Calculated properties

Task: estimate the HSE06 result for IrCo5Al6 [Cmmm, #65] (remark: doubtful: it includes the strain energy of another functional's geometry).
Answer: ΔEf -0.57 eV atom⁻¹

Q: What does SG4 give for In5AlAs3PSb2 [Pm, #6]?
A: The ΔEf is -0.10 eV atom⁻¹.